Computed values

formula & system & method & remark & Bi-N bond length (3 nearest N atoms) [Å] & Bi–N stretching force constant for the 3 nearest N neighbors [eV/Å²] & separation between bismuth and its 4th closest neighboring nitrogen atom [Å] & bond-stretching force constant k between Bi and its 4th closest N atom [eV/Å²] \\
\hline
GaN & bismuth-for-gallium substitution (Bi_Ga), in the q = +2 charge state & HSE & from a small supercell, whose images affect the defect strongly & 2.08 & 14.5 & 2.10 & 13.3 \\